DFT results

r2SCAN predicts that V₃AuN (Pm-3m, no. 221) has an elastic modulus c11 of 361 GPa, an elastic modulus c12 of 106 GPa and an elastic modulus c44 of 115 GPa.
r2SCAN predicts that Sr₂YVO₆ (C2/m, no. 12) has an E_hull of 117 meV atom⁻¹, a crystal binding energy relative to isolated atoms of 6.13 eV/atom and a theoretical density of 5.17 g/cm3.
r2SCAN gives PdAgZn14 (P4/mmm) a V/N of 14.2 Å^3/atom.
r2SCAN+U predicts that Ni3(BO3)2 (Pnnm) has a K0 of 168 GPa.
r2SCAN predicts that Sc₂ZrAu₃ (P2/m, no. 10) has a magnetization of 0.091 T and a degree of spin polarisation at the Fermi energy of 24 %.
r2SCAN predicts that Ca₂TaPt₃Si₄ (P-4m2, no. 115) has an elastic modulus c11 of 184 GPa, an elastic modulus c12 of 102 GPa, an elastic modulus c13 of 112 GPa, an elastic modulus c33 of 203 GPa, an elastic modulus c44 of 51.0 GPa and an elastic modulus c66 of 48.3 GPa.
r2SCAN+rVV10 shifted to the HSE06 gap predicts that CsGaSbH (P3m1) has a no(589 nm) of 3.19 and a refractive index nc at 589 nm of 2.56.
r2SCAN+rVV10 predicts that CrPSe3S (C2/m) has an E_hull of 12 meV atom⁻¹, a crystal binding energy relative to isolated atoms of 3.54 eV/atom and a theoretical density of 4.34 g/cm3.